Computed values

| crystal | system | theory | remark | minimum W–F bond length [Å] | maximum W–F bond length [Å] | interatomic distance of the W-O bond (adsorbate to substrate) [Å] | height z (z = 0 at the top heavy atom of the adsorbate-free surface) [Å] |
|---|---|---|---|---|---|---|---|
| bare (111) surface of cubic bixbyite In2O3 | W atom (in F5W; bonded to 5 F, and to O of the surface) of reacted WF6 (split into F5W (on In and O) and F (on In)), areal coverage of 0.56 per square nanometer | r²SCAN+rVV10 | other products may be lower | 1.83 | 1.95 | 1.74 | 2.1 |